AuAlSSe (Cc) by DFT-PBE -> formation energy -0.61 eV per atom
TaMoN (P3m1) by DFT-r2SCAN (remark: doubtful: it includes the strain energy of another functional's geometry) -> formation energy -0.51 eV per atom